Computed values

Ti2PtCu in P4mm by MACE-MPA-0 (machine-learned potential) (remark: without LO-TO splitting) -> top optical phonon 278 cm⁻¹
CdZnH2F2 in Cmmm by DFT-PBEsol (remark: without LO-TO splitting) -> top optical phonon 1461 cm⁻¹